DFT results

formula	symmetry	case	theory	electron work function [eV]	experimental value
(20-21)-oriented hexagonal SmPt2Cu3 surface	#191	-	r2SCAN meta-GGA	3.95	-
(110)-oriented cubic TiPtZn2 surface	#216	-	r2SCAN meta-GGA	4.45	-
(11-1)-oriented monoclinic La2Ir2Si surface	#15	-	DFT-LDA	3.12	-
(0001)-oriented trigonal Bi3Te2Se surface	#164	-	r²SCAN+rVV10	4.53	-
ScMg2Pt	Cmcm	(001) surface	r2SCAN meta-GGA	3.15	-
(20-23)-oriented 4H-metallic silver surface	#194	-	r2SCAN meta-GGA	4.28	Ag (phase not stated): work function 4.1 eV (adjusted value, contact potential)
(150)-oriented orthorhombic CaAgIn4 surface	#63	-	r2SCAN meta-GGA	3.86	-
(130)-oriented orthorhombic ScNiZn surface	#63	spin polarisation off	r2SCAN meta-GGA	3.75	-
(001)-oriented orthorhombic VW4Mo4 surface	#69	-	r2SCAN meta-GGA	4.63	-
Co2FeSi	Fm-3m	(210) surface	r2SCAN meta-GGA	4.45	-
InGeTe2	R-3m	(10-17) surface	r²SCAN+rVV10	4.46	-
(10-13)-oriented hexagonal HfTi2N surface	#194	-	r2SCAN meta-GGA	4.02	-